DFT results

r2SCAN+rVV10 run on a-SiO₂ (4.1 OH/nm²), reaction O-H* + SiH2I2 → O-SiHI2* + H2, 1.45 nm² cell (remark: one patch of a glass that a learned potential made; the slab has a lower form) finished: length of the new Si-O bond in the product = 1.64 Å
ωB97M-V//r2SCAN+rVV10 run on AlMeCl2 adsorbed on hydroxylated monoclinic HfO2(-111), with 2.3 terminal OH and 2.3 bridging OH per nm², coverage 0.76 per nm², intact (remark: not checked against measurements; counts from the monomer, though the vapour can be largely dimers; a bond of the surface opens) finished: adsorption energy (negative if bound) = -3.26 eV
r2SCAN+rVV10 run on bare amorphous Al2O3, ligand transfer O* + Hhfac → O-H* + hfac*, which hands hfac to a top Al atom (originally bonded to 3 O), 1.11 nm² cell (remark: not checked against measurements; no saddle was found; one patch of a glass that a learned potential made; the barrier from the intact adsorbed state is unknown) finished: activation barrier (from the start of the path) = 0.00 eV
ωB97X-D3(BJ) run on gaseous Ir(Me-amd)(CO)⁺, doublet, cation of: carbonyl(N,N'-dimethylacetamidinato)iridium finished: Hirshfeld charge on the Ir atom = 0.34 e, Hirshfeld charge on the N,N'-dimethylacetamidinato ligand = 0.54 e, Hirshfeld charge on the carbonyl ligand = 0.12 e, Hirshfeld spin population on the Ir atom = 0.63, Hirshfeld spin population on the N,N'-dimethylacetamidinato ligand = 0.39, Hirshfeld spin population on the carbonyl ligand = -0.01
r2SCAN meta-GGA run on non-crystalline InGaZnO₄ formed by cooling at 3 kelvin per picosecond, O atom (bonded to 2 In, 1 Ga and 1 Zn; 3.12 Å from the defect) at an O vacancy holding one H (charge +1; as H on metal; the missing O was bonded to 2 In and 1 Ga; nearest metals Ga at 1.9 Å, In at 2.0 Å, In at 2.4 Å, Ga at 3.3 Å and Zn at 3.4 Å) (remark: not checked against measurements; a learned potential made the glass; without the cell's charged background, about 0.2 eV higher per unit of positive charge; with the core hole its sign may differ) finished: initial-state O 1s binding-energy shift (relative to its element's mean in the defect-free film) = 0.03 eV, initial-state O 1s binding-energy shift (relative to the same atom without the defect) = 0.07 eV
B2GP-PLYP-D3(BJ)//ωB97X-D3(BJ) run on gas-phase dissociative electron attachment e⁻ + THF → C4H7O⁻ (SMILES [CH]1CCCO1) + H, parent molecule: tetrahydrofuran (remark: not checked against measurements) finished: thermochemical threshold energy at 0 K = 4.09 eV
r2SCAN + Boltzmann transport run on bcc Mo(111) slab with one F adsorbate atom per surface supercell, 155 Å² surface cell (remark: this method missed its lab check) finished: diffuseness 1 - p of electron scattering (share of drift momentum lost, 0 if specular) = 0.959, added resistivity times thickness per surface of a thick film = 11.07 μΩ cm nm, diffuse-scattering cross-section per defect = 0.3 Å², rise in resistivity times thickness over the clean surface's, scaled to one defect per nm² = 0.04 μΩ cm nm
LAK on r2SCAN geometries run on amorphous indium-zinc oxide (1:2 In:Zn), O atom (bonded to 1 In and 3 Zn; 3.72 Å from the defect) at an O vacancy (charge 0; the missing O was bonded to 3 In and 1 Zn; nearest metals In at 1.2 Å, Zn at 2.1 Å, In at 2.3 Å, In at 3.1 Å and In at 3.2 Å) (remark: such values missed their lab check; a learned potential made the glass; the structure isn't a minimum in HSE06; the sign means little, as η is near 1) finished: quadrupole coupling C_Q of ¹⁷O = 1.91 MHz
PBE0-D3(BJ)//ωB97X-D3(BJ) run on gaseous SiBr(OMe), name: bromo(methoxo)silicon (remark: not checked against measurements) finished: vertical ionization energy = 9.39 eV, adiabatic ionization energy = 8.84 eV, vertical electron affinity = 0.33 eV, adiabatic electron affinity = 0.70 eV, anion vertical detachment energy = 1.17 eV
HSE06 hybrid DFT run on polar orthorhombic (Pca21) Hf0.5Zr0.5O2 with Sn on 12.5% of the cation sites, stress-free, one quasi-random Hf14Zr14Sn4O64 cell finished: mean static permittivity (at fixed strain) = 23.0, static permittivity along the long axis a (at fixed strain) = 18.5, static permittivity along b (at fixed strain) = 24.3, static permittivity along the polar axis c (at fixed strain) = 26.2
LDA on PBEsol geometries run on trigonal Ni₂Al₃ (P-3m1), randomly distributed Ni vacancies, 12.0 per 100 lattice sites, or 30% of the Ni sites finished: density of states at the Fermi level = 0.34 states/(eV atom)
harmonic transition-state theory on RPBE//rev-vdW-DF2 run on the reaction Al(CH3)Cl* → Al(CH3)* + Cl* on Al/Ir-terminated IrAl(110) finished: log10 of the forward rate constant in s⁻¹ (200 °C) = 9.8, log10 of the forward rate constant in s⁻¹ (300 °C) = 10.3, log10 of the forward rate constant in s⁻¹ (400 °C) = 10.6, log10 of the backward rate constant in s⁻¹ (300 °C, per site at unit coverages) = 11.0
r2SCAN+rVV10 run on Si(100)-(2×1):F with one F on each dimer atom, etch step (*Ge)SiF3 + HF(g) → *GeH + SiF4(g) (HF breaking the last Si-Ge back bond; once the site has reacted with 2 F2; Ge in place of two of the site's Si neighbours), 1.18 nm² cell (remark: other bonds change too; the saddle covers only a later part of the step) finished: Si-F distance at the transition state (a bond that the reaction forms) = 1.81 Å, Ge-H distance at the transition state (a bond that the reaction forms) = 1.77 Å, F-H distance at the transition state (a bond that the reaction breaks) = 1.22 Å, Si-Ge distance at the transition state (a bond that the reaction breaks) = 3.96 Å, lower bound on the transition state's imaginary frequency = 668 cm-1
ωB97M-V//ωB97X-D3(BJ) run on gaseous MeSO3H, name: methanesulfonic acid finished: O 2p share of the extra electron's orbital in the fragmented anion = 62 %, S 3p share of the extra electron's orbital in the fragmented anion = 16 %, S 3s share of the extra electron's orbital in the fragmented anion = 12 %, share of the extra electron's orbital in the fragmented anion that lies outside the free atoms' occupied shells = 6 %, root-mean-square radius of the extra electron's orbital in the fragmented anion = 1.6 Å
harmonic transition-state theory on rev-vdW-DF2 run on surface reaction Ru(CO)₃_ads → Ru(CO)₂_ads + CO_ads over Ru(10-11) (remark: this method missed its lab check on barriers; the barrier may be too low, as DFT didn't follow the whole path; an earlier saddle may be higher) finished: log10 of the backward rate constant in s⁻¹ (300 °C, per site at unit coverages) = 6.6
PBE0-D3(BJ)//ωB97X-D3(BJ) run on the gas-phase dissociative electron attachment e⁻ + SrBr2 → SrBr⁻ + Br (remark: not checked against measurements) finished: thermochemical threshold energy at 0 K = 3.09 eV
r2SCAN+rVV10 run on tetragonal (P42/nmc) Hf0.5Zr0.5O2 with La on 6.25% of the cation sites, Si on 3.12% of the cation sites and compensating vacancies on 1.56% of the O sites, stress-free, one quasi-random Zr15Hf14La2SiO63 cell finished: effective coordination number of Si = 4.0, mean bond length of Si = 1.668 Å, effective coordination number of O = 3.2, mean bond length of O = 2.119 Å
ωB97X-D3(BJ) run on gaseous RhCp(NMe3)⁻, doublet, anion of: (cyclopentadienyl)(trimethylamine)rhodium (remark: a ground state's spin is unsure; the ion is at best metastable) finished: Hirshfeld charge on the Rh atom = -0.12 e, Hirshfeld charge on the cyclopentadienyl ligand = -0.82 e, Hirshfeld charge on the trimethylamine ligand = -0.06 e, Hirshfeld spin population on the Rh atom = 0.95, Hirshfeld spin population on the cyclopentadienyl ligand = 0.06, Hirshfeld spin population on the trimethylamine ligand = -0.01
r2SCAN+rVV10 run on pristine Rh(111), C atom (bonded to 3 H and Al, and to Rh of the surface; one of 2 alike) of intact adsorbed AlMe3, coverage 1.01 per nm² finished: shortest bond length C-H = 1.09 Å, longest bond length C-H = 1.10 Å, bond length C-Al = 2.29 Å, bond length C-Rh (to the surface) = 2.15 Å, height above the adsorbate-free surface's top heavy atom = 2.3 Å
LAK + Boltzmann transport with a constant relaxation time run on cubic Mg₄Rh₇P₆ (Im-3m), r2SCAN structure (remark: the same calculation in r2SCAN missed its lab check on Hall coefficients for a constant mean free path) finished: ordinary weak-field Hall coefficient at 295 K (negative if electron-like) = 11.3 ×10⁻¹⁰ m³/C
DFT-LDA run on Zn-doped AlN in the planar-constrained layered hexagonal phase (18.8% cation substitution, compensating vacancies at 6.25% of N sites), stress-free, one quasi-random Al39Zn9N45 cell (remark: not checked against measurements) finished: lattice constant a = 3.314 Å, lattice constant c = 4.148 Å
PBEsol + Boltzmann transport run on Ti₂AlN MAX phase (remark: the same calculation in r2SCAN missed its lab check) finished: phonon-limited resistivity at 673 K (along a) = 43.2 μΩ cm, phonon-limited resistivity at 673 K (along c) = 59.3 μΩ cm, phonon-limited resistivity at 673 K (averaged over directions) = 47.5 μΩ cm
scalar-relativistic r2SCAN run on single gas-phase pair of neutral H and Sr atoms, lowest electronic state found, relative to the separate atoms (remark: not checked against measurements) finished: interaction energy (0.05 Å apart) = 7320.3 eV, interaction energy (0.07 Å apart) = 4588.4 eV, interaction energy (0.1 Å apart) = 2695.5 eV, interaction energy (0.125 Å apart) = 1879.3 eV, interaction energy (0.15 Å apart) = 1367.5 eV, interaction energy (0.2 Å apart) = 790.3 eV
r2SCAN meta-GGA run on cubic Cu (Fm-3m), pair of substitutional Si and Cl atoms on the Cu sublattice, 108-site supercell, 3.75 Å apart, on lattice sites 3.57 Å apart, sharing 4 host neighbours (remark: this method missed its lab check on indium's pairs in Cu and Ag) finished: binding energy (positive if they attract) = 0.078 eV